According to GW (G₀W₀@r²SCAN), AlZnLa3S7 in P63 has a computed least direct gap of 3.91 eV, a computed band gap with spin-orbit coupling of 3.66 eV and a computed least direct gap with spin-orbit coupling of 3.86 eV.
According to DFT-r2SCAN, SnZn2Ba5 in I4/mcm has a mean Bader charge (Ba) of 0.99 e, a mean Bader charge (Zn) of -1.30 e and a mean Bader charge (Sn) of -2.28 e.
Measurements on Rb (Im-3m) find a shear modulus of 0.91 GPa (bcc), a Young's modulus of 2.35 GPa (bcc), a Poisson's ratio of 0.3 (bcc, 298 K), a C11 of 3 GPa (bcc, 298 K) and a C12 of 2.5 GPa (bcc, 298 K). At the vdW-DF-cx level, Rb in Im-3m shows an isotropic shear modulus of 0.957 GPa, an isotropic Young's modulus of 2.56 GPa, an isotropic Poisson's ratio of 0.338, an elastic constant C11 of 3.0 GPa, an elastic constant C12 of 2.5 GPa and an elastic constant C13 of 2.5 GPa.
At the DFT-HSE06 level, a S vacancy in Ge4Se3S in Pmn21 (remark: further charges may be stable; By its imaginary polar vibration the perfect crystal would distort at 0 K, and these numbers are for the undistorted form) shows a transition level above valence band (+1/0) of 0.03 eV and a transition level below conduction band (+1/0) of 1.14 eV.
According to r²SCAN+rVV10, PaMgRb2S4 in P2/m has a mean Bader basin volume (Rb) of 26.9 Å³, a mean Bader basin volume (Mg) of 6.3 Å³, a mean Bader basin volume (Pa) of 20.3 Å³ and a mean Bader basin volume (S) of 32.6 Å³.
At the DFT-HSE06 level, Si on O's site in amorphous Si4O5N2 (mean over sites) (remark: this method missed its lab check in oxides; a learned potential made the glass; HSE06 spreads holes too much in silica) shows a vertical level above valence band (charge -1 to 0) of 2.17 eV, a vertical level below conduction band (charge -1 to 0) of 3.29 eV, a vertical level above valence band (charge -2 to -1) of 3.54 eV and a vertical level below conduction band (charge -2 to -1) of 1.87 eV.
At the r²SCAN+rVV10 level, Ba8Pt3S in R-3m shows a states at the Fermi level per eV per atom of its element (Ba 5d) of 0.64, a states at the Fermi level per eV per atom of its element (Pt 5d) of 0.041 and a states at the Fermi level per eV per atom of its element (S 3p) of 0.099.
According to r²SCAN+U, BiCrSbO6 in P42nm has a rms displacement along one axis at 298 K (Bi) of 0.066 Å, a rms displacement along one axis at 298 K (Cr) of 0.059 Å, a rms displacement along one axis at 298 K (Sb) of 0.056 Å and a rms displacement along one axis at 298 K (O) of 0.083 Å.
According to r²SCAN+rVV10, 189Os Mössbauer spectroscopy of OsLi2CsBr8 in P-1 has a quadrupole coupling (Os) of -9.00 mm/s, a field gradient Vzz (Os) of -12.6 ×10²¹ V/m² and a field gradient's asymmetry (Os) of 0.21.
At the DFT-r2SCAN level, Rb2KHg3F12 in P-1 shows a mean electron effective mass of 6.40 m_e.
According to r²SCAN with HSE06 band edges, a Nb-on-Mg antisite in Nb2Mg3O8 in Cmce (Wyckoff position 4a at (0, 0, 0), chemical potentials most favourable to the defect) has a formation energy with Fermi level at valence band top (charge -3) of 18.58 eV.
According to DFT-r2SCAN, tungsten(IV) oxide in I41md has a nearest neighbours (W–O) of 1.93 Å.
According to r²SCAN+rVV10 with HSE06 band edges, a C substitutional on O in Te2SO7 in Pmn21 (Wyckoff site 4b, x = 0.24, y = 0.91, z = 0.87) (remark: further charges may be stable) has a transition level above valence band (0/-1) of 2.99 eV and a transition level below conduction band (0/-1) of 1.96 eV.
According to DFT-r2SCAN, PtIrRhZr in Pmmm has a field gradient Vzz (Ir) of -7.52 ×10²¹ V/m², a field gradient's asymmetry (Ir) of 0.03, a quadrupole coupling size (Ir) of 148 MHz, a highest NQR line (Ir) of 74.2 MHz, a field gradient Vzz (Pt) of -5.55 ×10²¹ V/m² and a field gradient's asymmetry (Pt) of 0.99.
At the r²SCAN+rVV10 level, MgHg2Te3 in Cmc21 shows a rms displacement at 298 K (Te, a) of 0.150 Å, a rms displacement at 298 K (Te, b) of 0.151 Å and a rms displacement at 298 K (Te, c) of 0.147 Å.
At the DFT-r2SCAN level, A15 AuV3 shows a Curie Weiss temperature of 331 K.